## orthorhombic perovskite sodium zinc fluoride, (001) plane strained biaxially by +3%, remaining dimensions unchanged
PBE results
electron band mass: 0.49 m₀

## PtS2Se2Zr [P2/m, #10]
PBE+D3(BJ) results
remark: doubtful
electron band mass: 0.43 m₀

## CuH12N2O6Sn [P-1, #2], -1.5% equibiaxial strain in (100)
rev-vdW-DF2 results
remark: doubtful
electron band mass: 3.27 m₀

## InN3Sc2 [P-3m1, #164]
PBEsol results
electron band mass: 0.34 m₀